Computed values

| formula | symmetry | case | theory | max. long-lived d moment (PM state) [μ_B] | maximum instantaneous local moment of a d shell [μ_B] |
|---|---|---|---|---|---|
| TiCr2AlC2 | #194 | B_C center, site fraction 1/16 | PBEsol+DMFT | 0.824 | 2.086 |
| Ni2GeO4 | I41/amd | Bi substituting for Ge, 1 in 4 | PBEsol+DMFT | 1.862 | 1.902 |